compound, system, method, remark, result
gas-phase reaction SiH3F → SiH2F + H, -, a collision-limit estimate on ωB97M(2)//PBE0-D3(BJ), not checked against measurements, common logarithm of an upper bound on the high-pressure-limit rate constant in s⁻¹ at 200 °C -26.4; common logarithm of an upper bound on the high-pressure-limit rate constant in s⁻¹ at 300 °C -18.7; common logarithm of an upper bound on the high-pressure-limit rate constant in s⁻¹ at 400 °C -13.4
"amorphous-phase HfO₂, θ(F) = 6.7 nm⁻²", "reaction Hf* + 4 F* + 3 SiBr4(g) → Hf vacancy + HfFBr3(g) + 3 SiFBr3(g) at a top Hf atom (originally bonded to 5 F and 1 O), 1.19 nm^2 surface supercell", ωB97M-V//r2SCAN+rVV10, "r2SCAN+rVV10 missed its lab check on which materials etch; one patch of a glass that a learned potential made; the surface is metastable, as it has a lower form", overall reaction energy per removed atom 3.45 eV
monoclinic ZrO₂(001)/amorphous SiO₂ stack, O atom (bonded to 1 Si at 1.62 Å and 2 Zr at 2.20 to 2.28 Å; at the interface) in a stack, HSE06 ΔSCF, atoms' shifts narrowly missed their lab check; one small model of the interface, shift in the oxygen 1s binding energy from its average in the interior of the monoclinic ZrO₂ 0.80 eV
the reaction HCl* → Cl* + H* on Si-terminated tetragonal MoSi2(112) precovered with 4.8 Cl per nm², 1.24 nm² cell, harmonic transition-state theory on RPBE//rev-vdW-DF2, "the surface itself rearranges; the layer rearranges into a higher form than its reference, and a lower one may exist", "log10 kb (s⁻¹ per site, unit coverages) at 300 °C 1.3; decadic logarithm of the reactive sticking coefficient at 300 °C in the absence of blocking by the layer -11.2"
InGaZnO₄ in the amorphous phase, "O atom (bonded to 1 In and 2 Zn; 3.00 Å from the defect) at interstitial H (charge +1; as a hydroxyl; nearest metals Zn at 2.5 Å, Ga at 2.5 Å, In at 2.6 Å, In at 3.4 Å and In at 3.4 Å)", LAK on r2SCAN geometries, such values missed their lab check; a learned potential made the glass, ¹⁷O quadrupolar coupling constant C_Q 4.23 MHz
"F/Si(100)-(2×1) (two F per dimer, one on each atom)", "one impact of a neutral 25 eV Ar atom, incident along the normal, on a line that passes 1.28 Å from F 1.5 Å above the top and 1.26 Å from Si at the top, slab at 0 K", r2SCAN molecular dynamics, "not checked against measurements; one trajectory, not a mean", "number of the slab's bonds left broken (between the atoms that remain, after relaxing) 2; number of new bonds in the slab (between the atoms that remain, after relaxing) 1"
reaction Nb(CH3O)5(g) + 2 SiH2Cl2(g) → NbSi2(s) + 5 HCHO(g) + 5/2 H2(g) + 4 HCl(g), -, rev-vdW-DF2, "this method missed its lab check, putting depositions too far uphill", "electronic energy change of the reaction, ΔE 10.31 eV; Gibbs free energy of reaction at 200 °C and 1 bar partial pressure of each gas 3.97 eV; Gibbs free energy of reaction at 300 °C and 1 bar partial pressure of each gas 2.87 eV; Gibbs free energy of reaction at 400 °C and 1 bar partial pressure of each gas 1.78 eV"
twofold-coordinated N with a dangling bond (bonded to two Si) near the Si₄O₅N₂/Si(001) interface, "3.7 Å into the amorphous Si4O5N2 from interface 2, total charge 0, reaction: N-H → bare N + H on a nearby anion", r2SCAN + harmonic transition-state theory, one path at one site in one model; only H's modes are counted; no tunnelling; not checked against measurements, "forward kinetic isotope effect, kH/kD, at 125 °C 2.6; forward kinetic isotope effect, kH/kD, at 400 °C 2.0; reverse-rate isotope ratio, H over D, at T = 125 °C 2.5; reverse-rate isotope ratio, H over D, at T = 400 °C 1.9"
hexagonal NdGaO₃ with 4H stacking, at zero stress, r2SCAN+rVV10, not checked against measurements; the 4H hexagonal cell's phonons weren't tested, energy with the perovskite phase taken as zero 542.5 meV per formula unit
α-cristobalite SiO₂(101) slab with single (Q3) silanols at a coverage of 4.9 nm⁻², "surface O atom (bonded to H and Si, and to Al of the adsorbate; level with the adsorbate-free surface's top heavy atom) beside the adsorbed product of the step O-AlCl2* + H2O → O-AlCl(OH)* + HCl (earlier: AlCl3 monomer binds at O-H and loses Cl as HCl), θ = 0.61 nm⁻²", PBEsol ΔSCF on r2SCAN+rVV10 geometries, "its lab check passed, but had no case like this; the product may have lower forms", binding energy Eb of the oxygen 1s level with respect to the vacuum level of the surface without adsorbates (calibrated to one measured line) 540.21 eV; O 1s chemical shift referenced to the substrate's own O 1s line 2.27 eV
third transition state (TS3) in the mechanism by which H₃PO₄ breaks the Si–N bond of Si(CH₃)(NH₂)₂-NHSiH₃ (a cluster representing SiCN) in water, "3 further explicit waters, etchant at 1 mol/L, associative path; at this point: 2 H transfers", ωB97M-V/SMD//B3LYP-D4, -, Wiberg bond index of the Si–N bond to the leaving group 0.64; q_IAO(central Si) 1.68 e; leaving N atom charge (IAO) -1.04 e
clean molybdenum (110) surface, "reaction MoOCl4 → MoCl4* + O*, simulation cell cross-section 1.12 nm²", r2SCAN+rVV10, not checked against measurements, "reaction energy with the products still adsorbed and the surface annealed, referenced to the separated reactants -8.04 eV"